Computed values

AlN(10-10) with each topmost Al capped by one NH2 and each topmost N by one H, etch step *Al + *NH2 + HCl(g) + H2O(g) → *Al-Cl + H2O(g) + NH3(g) (HCl turning NH2 into NH3, with H2O as the proton's relay), supercell cross-section 0.93 nm²
functional: HSE06-D3(BJ)//r2SCAN+rVV10
remark: not checked against measurements; a higher saddle may lie on the way; the saddle covers only a later part of the step
kinetic barrier from the starting point of the reaction pathway: 1.30 eV
ΔE_TS vs. isolated reactants: -1.07 eV
effective barrier (largest energy rise from an earlier to a later state along the pathway, including desorption): 1.38 eV

clean rutile TiO2(110), reaction SiH3(NiPr2) → SiH3* + NiPr2* (dissociative adsorption), periodic surface cell, 1.15 nm²
functional: HSE06-D3(BJ)//r2SCAN+rVV10
remark: r2SCAN+rVV10 missed its lab check on barriers; sensitive to the slab's thickness
E_a (relative to the adsorbed state): 0.99 eV
energy of the transition state above the separated reactants: -0.24 eV
activation energy of the reverse reaction: 1.63 eV
maximum uphill energy along the reaction pathway, from any state to any later one: 0.99 eV